First-principles data

HSE06 run on ScAu4Zn3 in P4/mmm, neutral Sc vacancy, 32-atom cell finished: density of states within about 0.4 eV of the Fermi level = 0.300 states/eV per atom
HSE06 run on MgAg2TeSe4 in Imma, lithium dopant on a magnesium site, sublattice concentration 1/4 finished: density of states within about 0.4 eV of the Fermi level = 0.260 states/eV per atom